Computed values

silicon-rich amorphous SiN:H containing 13 at.% hydrogen (modeled as Si52N56H16), reaction Si-Si + NH3 → Si-NH2 + H-Si of one molecule with one Si-Si bond, at one 2.37 Å bond picked as typical, with the attacked Si bonded to 2 N and 2 Si, and the leaving Si to 1 H, 2 N and 1 Si at angles of 100°, 114° and 119° to the bond | PBE0-D3(BJ) on r2SCAN+rVV10 geometries (remark: the same calculation in r2SCAN+rVV10 missed its lab check on reaction energies; the glass is a bond-switching model; other bonds change too) | reaction energy relative to the gas-phase molecule and the pristine glass (negative = exothermic): 0.42 eV